First-principles data

formula	symmetry	case	theory	remark	result
Si4C	#44	point defect V_Si× (site 3 of 5), 30-atom cell	r2SCAN meta-GGA	-	DOS within ~0.4 eV of E_F 0.067 states/eV per atom
Ag2CdSnTe3Se	Cm	-	mBJ	-	effective mass of electrons 0.11 mₑ
ZrVN2	#156	-	MS0	-	enthalpy of formation -1.34 eV/atom
CaMg2Cu4	#139	point defect Ca_Mg×, 28-atom cell, from the pure elements	AM05	doubtful: it includes the strain energy of another functional's geometry	energy of formation 0.81 eV
LiH2N	C2/c	sheet, 3 layers	HSE06+D3	-	energy of cleavage 0.27 J/m2
Zr4MnRh3	P4/mmm	Ta substituting for Zr (8-fold site), 1 in 16	r²SCAN+SOC	-	ΔE_sub 1.15 eV
ZrVAg	#129	(110) slab, 8.6 Å film	HSE06 hybrid DFT	-	vacuum work function 3.90 eV
TaSe2H	#160	ultrathin sheet, 1 layer	HSE06+D3	-	distance between the outermost atomic planes 3.480 Å; lattice parameter a 3.401 Å
SnSi5	#36	point defect Sn_i×, 36-atom cell	DFT (PBEsol)	-	DOS within ~0.4 eV of E_F 0.206 states/eV per atom
Sr6SeTe5	#12	(010) slab, 20.8 Å film	HSE06 hybrid DFT	-	surface formation energy 0.59 J/m2
Mo3S2Se4	-	ultrathin sheet	r²SCAN+rVV10	doubtful	ionization potential 5.55 eV
In4GaP5	I-4	(100) surface, 13.7 Å film	optB88-vdW	-	ionization potential 4.52 eV